Simulation summary

## Ba3Ga2Si4 (space group C2/m)
PET-OMat-S (machine-learned potential) results
softest optical mode frequency at q = 0 (negative if unstable): -34.77 1/cm

## Hf₂CN(101) (space group I4₁/amd), 8.1 Å film
r2SCAN meta-GGA results
avg. NN distance rNN: 2.150 Å
film thickness measured between the outermost atomic centers: 6.976 Å
min. internuclear distance: 2.074 Å

## rhombohedral CuLaO₃, Mo incorporated on the Cu sublattice (Mo_Cu), 1 in 8
BEEF-vdW results
mean density of states in a window of roughly ±0.4 eV centred on EF: 0.267 states/eV per atom

## ordered Cs₀.₅Rb₀.₅CaH₃ (space group Fm3̄m)
HSE06 hybrid DFT results
atomic volume: 19.1 Å^3/atom

## Al₅GaP₄As₂ (space group P3m1), neutral P-site vacancy (V_P) (site 4 of 4), 36-atom cell
r2SCAN meta-GGA results
remark: doubtful
theoretical largest Eg near the Fermi energy: 0.501 eV

## AlLiKCsH₆ (space group F4̄3m)
GGA-PBEsol results
compression modulus: 30 GPa

## Zr₂O(001) (space group P4₂/mnm), 8.1 Å film
r2SCAN+D3(BJ)-ATM results
specific surface energy: 2.10 J/m^2

## InAu₃Sc₄ (space group R3̄m)
GGA-PBEsol results
mean density of states in a window of roughly ±0.4 eV centred on EF: 0.851 states/eV per atom